{"formula": "Zr8C4N3", "sg": "R-3m", "xc": "r²SCAN", "formation energy [eV per atom]": -1.4}
{"formula": "CoAu₂O₅", "sg": "P-1, triclinic", "xc": "r²SCAN", "formation energy [eV per atom]": -0.3}